Calculated properties

| Crystal | Space group | System | Theory | Remark | Result |
|---|---|---|---|---|---|
| reaction CH3OH* → CH3* + OH* on Ru(0001) precovered with 1.3 cod per nm² | - | 1.59 nm² cell, cod: 1,5-cyclooctadiene | r²SCAN+rVV10//rev-vdW-DF2 | the same calculation in rev-vdW-DF2 missed its lab check on clean surfaces' barriers; the clean surface's cell may differ in width | energy of the transition state less that on the clean surface, both relative to the gas -0.10 eV |
| amorphous In-Ga-Zn oxide (In:Ga:Zn = 3:2:1) | - | O atom (bonded to 2 In and 2 Ga; 2.59 Å from the defect) at an O vacancy (charge 0; the missing O was bonded to 1 In and 2 Ga; nearest metals In at 1.7 Å, Ga at 1.8 Å, Ga at 2.6 Å, Ga at 3.1 Å and In at 3.8 Å) | DFT-r2SCAN | not checked against measurements; a learned potential made the glass; with the core hole its sign may differ | initial-state O 1s binding-energy shift (relative to its element's mean in the defect-free film) 0.71 eV; initial-state O 1s binding-energy shift (relative to the same atom without the defect) 0.46 eV |
| amorphous In-Ga-O with In:Ga = 2:1 | - | O atom (bonded to 3 In and 1 Ga; 2.57 Å from the defect) at an O vacancy (charge 0; the missing O was bonded to 2 In and 1 Ga; nearest metals Ga at 1.5 Å, In at 1.9 Å, In at 2.4 Å, In at 3.2 Å and Ga at 3.3 Å) | LAK on r²SCAN geometries | such values missed their lab check; a learned potential made the glass; the sign means little, as η is near 1 | quadrupole coupling C_Q of ¹⁷O 1.75 MHz |
| amorphous In-Ga-Zn oxide (In:Ga:Zn = 2:1:1) | - | O atom (bonded to 1 In, 2 Ga and 1 Zn; 2.12 Å from the defect) at interstitial H (charge +1; as a hydroxyl; nearest metals In at 2.5 Å, In at 2.5 Å, Ga at 2.5 Å, Ga at 2.5 Å and In at 2.9 Å) | HSE06 on r²SCAN geometries | such values missed their lab check; a learned potential made the glass | quadrupole coupling C_Q of ¹⁷O 2.72 MHz |
| Si3H8* → SiH3SiH2* + SiH3* on CH2CHCH2-precovered (3.4 nm⁻²) Co/Si-terminated CoSi(100) | - | 1.17 nm² cell | rev-vdW-DF2 | this method missed its lab check on clean surfaces' barriers; the barrier may be far too high, as the path may not begin at the reactant's lowest pose; the layer rearranges into a higher form than its reference, and a lower one may exist; a lower path, on which other bonds change too, may exist | energy of the transition state relative to the gas-phase reactant 0.67 eV; energy of the transition state less that on the clean surface, both relative to the gas 3.74 eV |
| β-ZrF4(100) with one added ZrF4 unit | - | reaction Zr* + 4 F* + 3 CF3COOH(g) → ZrF(CF3COO)3(g) + 3 HF(g) at the added Zr atom (originally bonded to 6 F), 1.54 nm² cell | rev-vdW-DF2//r²SCAN+rVV10 | r2SCAN+rVV10 missed its lab check on which materials etch | overall reaction energy per atom removed 2.08 eV |
| SiH2I adsorbed on Si-terminated tetragonal MoSi2(112) precovered with 1.8 C6H6 per nm² | - | 1.65 nm² cell | r²SCAN+rVV10//rev-vdW-DF2 | the same calculation in rev-vdW-DF2 missed its lab check on clean surfaces | formation energy (against SiH4(g), HI(g) and H2(g)) -1.74 eV |
| carbon diffusion along the CSL heterointerface of Ir(111) and N-terminated TaN(0001) in the WC structure | - | matched at 16:13 surface cells, rotated by 13.9°, TaN strained by 2.7% and 2.7% | DFT-r2SCAN | this method missed its lab check; an idealized interface | energy of the substitutional C above the most stable state of C there 0.00 eV; energy of the interstitial C above the most stable state of C there 0.56 eV |
| 4H-silicon carbide | - | Ti–Mg complex (Ti_Si–Mg_Si), 4H polytype, charge -2, C1 symmetry, local vibrational mode: the 2nd highest of 5, mostly of atoms other than the defect's Mg, in a phonon gap | DFT-r2SCAN | - | share of the mode's kinetic energy (on a C 2.07 Å from the defect's Mg) 0.19; share of the mode's kinetic energy (on a nearby C) 0.16; share of the mode's kinetic energy (on a C 2.09 Å from the defect's Mg) 0.09; share of the mode's kinetic energy (on a C 2.08 Å from the defect's Mg) 0.09 |
| cobalt | Fm-3m | interstitial O paired with Cu substituting for Co, 108-site supercell, 3.05 Å apart, sharing 3 host neighbours, O beside 6 Co | DFT-r2SCAN | - | magnetic moment of Cu 0.03 μB; magnetic moment of O 0.18 μB |
| diamond cubic Si | Fd-3m | Bi on Si's site next to Te on Si's site, charge 0, spin 1/2, about C3v symmetry, nucleus: Si with 3 Si at 2.33 to 2.34 Å and 1 Te at 2.58 Å, with the most spin, mean of 3 alike | DD-PBE0 on HSE06 geometries | probably depends on the cell's size | net spin on the atom (in its Voronoi cell) 0.084 electrons |
| Mo3Al | Pm-3n | phosphorus trapped by the aluminum vacancy | DFT-r2SCAN | not checked against measurements | log10 of the vacancies per host atom needed to trap half of the P (100 °C) -107.6; log10 of the vacancies per host atom needed to trap half of the P (400 °C) -59.7; log10 of the vacancies per host atom needed to trap half of the P (800 °C) -37.5 |
| adsorbate-free Ta(110) | - | C atom (bonded to H, 2 C and O) of intact adsorbed iPrOH, coverage 0.81 per nm² | r²SCAN+rVV10 | at best metastable, as a reacted form is lower | bond length C-H 1.10 Å; bond length C-C 1.51 Å; bond length C-O 1.51 Å; height above the adsorbate-free surface's top heavy atom 3.1 Å |
| hafnium oxide | Pca2_1 | H–Sr complex (H_i–Sr_Hf), charge -1, C1 symmetry, local vibrational mode: the 2nd highest of 3, a bend or wag of H across its bond to O | DFT-r2SCAN | the structure may be metastable in r2SCAN | share of the mode's kinetic energy (on the defect's H) 0.90; share of the mode's kinetic energy (on an O 0.97 Å from the defect's H) 0.07 |
| gallium arsenide | - | vacancy–Be complex (V_Ga–Be_Ga), net spin 2 μB at charge -2 and 1 μB at charge -3 | DD-r²SCAN | the pair isn't bound at some charges; such values missed their lab check | vertical emission energy if radiative (electron capture at charge -2) 0.45 eV; vertical photoionization energy (hole release from charge -2) 0.90 eV |
| protolytic elimination of HCl from SnCl2 + CH3CH2OH to form Sn(CH3CH2O)Cl in the gas phase | - | - | ωB97M-V//ωB97X-D3(BJ) | - | reaction enthalpy at 298 K 47.3 kJ/mol; Gibbs energy of reaction at 100 °C and 1 bar 54.8 kJ/mol; Gibbs energy of reaction at 200 °C and 1 bar 57.2 kJ/mol; Gibbs energy of reaction at 300 °C and 1 bar 59.6 kJ/mol; Gibbs energy of reaction at 400 °C and 1 bar 61.9 kJ/mol |
| silicon-doped GaP (F-43m) with a dopant concentration of 3.9×10²⁰ atoms/cm³ (1.56% of the phosphorus replaced) | - | periodic array of neutral dopants, at the undoped r2SCAN lattice, no spin-orbit coupling | TASK on r²SCAN geometries | not checked against measurements | band velocity relative to the undoped band's (corrected for the array's band folding, at the Fermi surface) 0.91; spectral weight kept by the unfolded band (at the Fermi surface) 78 %; share of the band on Si (at the Fermi surface) 5.9 %; share of the band on the replaced atom before doping (at the Fermi surface) 1.2 % |
| one extra Co atom in a BPSG network with three B and two P to every 14 Si | - | Fermi level at mid-gap | HSE06 on r²SCAN geometries | not checked against measurements; the glass is a bond-switching model | most stable charge state 1 e |
| interstitial H near the interface of SiO2 on Si0.75Ge0.25(110) strained to Si | - | 0.3 Å into the Si0.75Ge0.25 from interface 1, bonded to 2 Si at charge +1, bonded to 1 Si at charge -1 | DFT-HSE06 | one site in one model; shallow levels aren't counted | stable charge with the Fermi level at the VBM of Si0.75Ge0.25 1 e; stable charge with the Fermi level at the CBM of Si0.75Ge0.25 -1 e |
| vanadium nitride | P-6m2 | vacancy-assisted Si migration, on V's site, paired with a vacancy of V | PBEsol on r²SCAN geometries | not checked against measurements; a structure wasn't relaxed in its final electronic state | solute-vacancy binding energy (positive if they attract) 0.55 eV |
| non-crystalline In–Ga–Zn oxide with [In]:[Ga]:[Zn] = 1:1:4 | - | H atom (neighbours In at 1.85 Å (which has 5 O), Zn at 1.87 Å (3 O); nearest O at 2.56 and 2.57 Å) at an O vacancy holding one H (charge -1; as H on metal; the missing O was bonded to 1 In and 2 Zn; nearest metals Zn at 1.6 Å, Zn at 1.8 Å, In at 1.8 Å, Zn at 2.8 Å and In at 2.9 Å) | LAK on r²SCAN geometries | such values missed their lab check, which had only other elements; a learned potential made the glass; metals trap two of the electrons, and in HSE06 such forms are almost never as stable as charge +1 | quadrupole coupling C_Q of ²H 0.038 MHz; field-gradient asymmetry η 0.65 |
| aluminum nitride | - | Mg–Ge complex (Mg_Al–Ge_Al), charge 0 | DFT-r2SCAN | such values missed their lab check, which had only other elements | initial-state Al 2p binding-energy shift from the perfect crystal (one atom 2.7 Å from the defect's centre) 0.01 eV; initial-state Al 2p binding-energy shift from the perfect crystal (mean over 2 atoms 3.4 Å from the defect's centre) -0.21 eV; initial-state Al 2p binding-energy shift from the perfect crystal (mean over 2 atoms 4.1 Å from the defect's centre, the lower in value of 2 sorts there) -0.24 eV; initial-state Al 2p binding-energy shift from the perfect crystal (one atom 4.1 Å from the defect's centre, the higher in value of 2 sorts there) 0.20 eV; initial-state Al 2p binding-energy shift from the perfect crystal (one atom 4.7 Å from the defect's centre) -0.29 eV |
| amorphous In-Zn-O with In:Zn = 1:2 | - | O atom (bonded to 2 In and 2 Zn; 3.99 Å from the defect) at interstitial H (charge +1; as a hydroxyl; nearest metals Zn at 2.5 Å, Zn at 2.5 Å, Zn at 2.7 Å, Zn at 2.7 Å and In at 2.8 Å) | DFT-r2SCAN | not checked against measurements; a learned potential made the glass; without the cell's charged background, about 0.2 eV higher per unit of positive charge; with the core hole its sign may differ | initial-state O 1s binding-energy shift (relative to its element's mean in the defect-free film) 0.00 eV; initial-state O 1s binding-energy shift (relative to the same atom without the defect) 0.30 eV |
| theta-alumina | - | Mg–Mg complex (Mg_Al–Mg_Al), charge 0, spin 1, on the Al site with 6 O at a mean 1.93 Å and the Al site with 6 O at a mean 1.93 Å, about Ci symmetry, nucleus: Al with 4 O at 1.73 to 1.82 Å, 1.82 Å from the atom with the most spin, mean of 2 alike | DD-PBE0 on HSE06 geometries | the isotropic part lacks core polarization | isotropic ²⁷Al hyperfine coupling a -11.9 MHz; axial ²⁷Al hyperfine coupling b (A∥ = a + 2b) 0.79 MHz |